First-principles data

We ran PBE on yttrium scandium indium nitride (YSc2In2N5) (P1, triclinic) (remark: doubtful: it includes the strain energy of another functional's geometry) and found that its enthalpy of formation is -1.17 eV/atom.